| formula | space group | case | functional | remark | result |
|---|---|---|---|---|---|
| monoclinic HfO2 | - | Se-on-O substitution, on the O site with 3 Hf neighbours at a mean 2.08 Å, net spin 0 μB at charge +4 and 1 μB at charge +3, in a metastable form at charge +4 | DD-r2SCAN | it has rearranged away from the named sites; one charge is never the lowest (negative U); such barriers missed their lab check, and real ones can be far lower | Marcus barrier for electron capture in charge state +4 0.76 eV |
| diamond cubic Si | Fd-3m | As on Si's site next to a vacancy of Si, net spin 0 μB at charge +1 and 1 μB at charge 0 | HSE06 hybrid DFT | other motions may carry the capture; such barriers missed their lab check, and real ones can be far lower | Marcus barrier for electron capture in charge state +1 1.11 eV |
| wurtzite GaN | P63mc | Ga on N's site, net spin 3 μB at charge +1 and 2 μB at charge 0 | HSE06 hybrid DFT | such barriers missed their lab check, and real ones can be far lower | Marcus barrier for electron capture in charge state +1 0.11 eV; classical h⁺ capture barrier (CCD curve crossing, q_initial = 0) 1.41 eV; Marcus barrier for hole capture in charge state 0 1.06 eV |
| monoclinic Ga2O3 | - | As-on-O substitution, on the O site with 3 Ga neighbours at a mean 1.91 Å, net spin 0 μB at charge +1 and 1 μB at charge 0, in a metastable form at charge +1 | DD-r2SCAN | a lower electronic state was found; one charge is never the lowest (negative U); one vibration describes it poorly; other motions may carry the capture; the host also self-traps holes; from an extrapolated curve; such barriers missed their lab check, and real ones can be far lower | Marcus barrier for hole capture in charge state 0 0.21 eV |
| alpha-Al2O3 | R-3c | Ir-on-Al substitution, net spin 2 μB at charge +2 and 1 μB at charge +1 | HISS | such barriers missed their lab check, and real ones can be far lower | Marcus barrier for hole capture in charge state +1 0.03 eV |
| α-quartz SiO2 | - | O vacancy, net spin 0 μB at charge +2 and 1 μB at charge +1 | HSE06 hybrid DFT | one charge is never the lowest (negative U); other motions may carry the capture; the carrier changes its orbital on the way; one vibration describes it poorly; such barriers missed their lab check, and real ones can be far lower | Marcus barrier for electron capture in charge state +2 0.39 eV |
| β-Si3N4 | P63/m | interstitial Si, net spin 0 μB at charge 0 and 1 μB at charge -1 | HISS | the spin is unsure; a lower electronic state was found; one vibration describes it poorly; such barriers missed their lab check, and real ones can be far lower | Marcus barrier for electron capture in charge state 0 0.05 eV |
| 4H-SiC | P63mc | Pt-on-Si substitution, on the hexagonal site of Si, net spin 1 μB at charge +1 and 2 μB at charge 0 | HSE06 hybrid DFT | the spin is unsure; such barriers missed their lab check, and real ones can be far lower | Marcus barrier for hole capture in charge state 0 0.60 eV |